DFT results

compound & case & method & remark & E$_{vac}$ − E$_{VBM}$(bulk) on the side with the higher vacuum level [eV] & bulk-referenced IP of the surface with the lower vacuum energy [eV] \\
\hline
isolated slab with 8 metal-atom layers built from bulk P21/c Hf$_{0.5}$Zr$_{0.5}$O$_{2}$ in the (110) orientation & alternating Hf/Zr layers, coverage of 3 HF per 38 Å² surface cell on each side & r²SCAN+rVV10 & the same calculation in HSE06 missed its lab check; sensitive to the arrangement of H; the k-mesh can miss a band edge & 8.08 & 7.96 \\